Simulation summary

| formula | symmetry | functional | remark | ΔHf [eV/atom] |
|---|---|---|---|---|
| rhombohedral In₂RuFeO₆ | R3 | DFT (r2SCAN) | doubtful: it includes the strain energy of another functional's geometry | -1.51 |
| orthorhombic Ta₂S₅ | Pmm2 | DFT (PBE) | doubtful: it includes the strain energy of another functional's geometry | -0.68 |
| rhombohedral Cd₂SSe | R-3m | RPBE | doubtful: it includes the strain energy of another functional's geometry | -0.47 |
| HfNbC2 | P-6m2 | MACE-MPA-0 (machine-learned potential) | - | -0.56 |